Computed values

r²SCAN+U+rVV10 gives Co(SO4)2 (C2/m) a mean on site force constant (Co) of 519 N/m, a mean on site force constant (S) of 1057 N/m and a mean on site force constant (O) of 354 N/m.

r²SCAN gives Be2La2GeO7 (#113) a mean on site force constant (La) of 206 N/m, a mean on site force constant (Be) of 243 N/m, a mean on site force constant (Ge) of 594 N/m and a mean on site force constant (O) of 232 N/m.

r²SCAN predicts that RuBiSe (#14) has a mean on site force constant (Bi) of 159 N/m, a mean on site force constant (Ru) of 240 N/m and a mean on site force constant (Se) of 183 N/m.

r²SCAN+rVV10 predicts that PdCs2I2Br4 (#139) has a mean on site force constant (Cs) of 21 N/m, a mean on site force constant (Pd) of 200 N/m, a mean on site force constant (I) of 41 N/m and a mean on site force constant (Br) of 71 N/m.